Calculated properties

HSE run on GeBi₂Te₄ in R-3m, 2D sheet, 2L finished: ionization potential = 5.3 eV
HSE06@PBE run on InGaAlP₃ in P3m1, (11-20) surface plane, 7.9 Å slab finished: ionization potential = 5.9 eV
r²SCAN run on SnPtS4 in C2/m, sheet, 2 layers finished: ionization potential = 6.3 eV
LDA run on In₂Ga₂P₃Bi in Cm, (010) surface plane, 10.2 Å slab finished: ionization potential = 4.9 eV
HSE run on C, substitutional Si atom (Si_C) in a sheet, substitution level 1/32 (remark: doubtful) finished: ionization potential = 4.5 eV
GGA-PBEsol run on brannerite-type CdV2O6 in C2/m, (010) surface, 3.5 Å film finished: ionization potential = 7.7 eV
PBE+D3 run on CuPt-ordered In₀.₅Al₀.₅P, (11-20) surface plane, 8.1 Å slab finished: ionization potential = 5.4 eV
HSEsol run on Si-I, (111) surface plane, H-passivated thin film, t = 9.4 Å finished: ionization potential = 5.2 eV
GGA-PBE run on matlockite-type BaFI in P4/nmm, (100) surface plane, 11.5 Å slab finished: ionization potential = 4.9 eV
HSE06@PBE run on 2H-AlN, (10-10) surface plane, 8.1 Å slab finished: ionization potential = 6.5 eV [experiment: AlN (P63mc): ionisation energy = 9.5 eV (air-exposed epitaxial film, unchanged after sputter and anneal, synchrotron ARUPS)]
GGA-PBE run on Li₂SiO₃ in Cmc2₁, (110) surface plane, 4.6 Å slab finished: ionization potential = 6.6 eV
PBE+D3 run on SrZn2N2 in P-3m1, (11-20) surface, 7.1 Å film finished: ionization potential = 3.4 eV
HSE06@PBE run on NaBiCl₄, 2D sheet finished: ionization potential = 8.2 eV
r2SCAN+rVV10 run on SnGeSe2 in P21/m, sheet, 2 layers finished: ionization potential = 4.9 eV
HSE run on Ga3As2Sb in I-4m2, (100) surface, 8.2 Å film finished: ionization potential = 5.0 eV
HSE03 run on Ga4PAs3 in R3m, (11-20) surface, 10.1 Å film finished: ionization potential = 5.3 eV
HSEsol run on BN, 2D sheet finished: ionization potential = 6.7 eV
LDA run on 1T-HfS2 in P-3m1, sheet, 1 layer finished: ionization potential = 6.5 eV
HSE06@PBE run on monoclinic AlGaO₃, (100) surface plane, 5.9 Å slab finished: ionization potential = 8.2 eV
r²SCAN run on ordered NaCl₀.₅Br₀.₅ in R-3m, (11-20) surface plane, 11.9 Å slab finished: ionization potential = 6.3 eV
LDA run on vacancy-ordered double perovskite Cs₂SnCl₆, (111) surface plane, 6.2 Å slab finished: ionization potential = 7.0 eV
GGA-PBEsol run on InAl₂As₃ in P3m1, (11-20) surface plane, 8.2 Å slab finished: ionization potential = 5.3 eV
GGA-PBEsol run on K4HgP2 in R-3m, (11-20) surface, 14.0 Å film finished: ionization potential = 2.8 eV
optB88-vdW run on WSe₂, 2D sheet finished: ionization potential = 5.2 eV